DFT results

H/Ru(10-11) penetration TS, most weakly held atom of an adsorbed H layer, 10.6 atoms per nm² (7 per cell), remainder left on the surface, between the shallow (≤ 2.15 Å) and deeper (2.15–4.3 Å) minima, both lowest-energy sites | rev-vdW-DF2 | vibrational frequency of H in the fixed host (lower of two modes across the path) 1751 cm⁻¹ | vibrational frequency of H in the fixed host (higher of two modes across the path) 1838 cm⁻¹